Computed values

SrMnZnP in P4/nmm
functional: r2SCAN+rVV10
net moment: 0.00 μB per atom

MnPd₃Zn₄ in P4/mmm
functional: r2SCAN meta-GGA
net moment: 0.00 μB per atom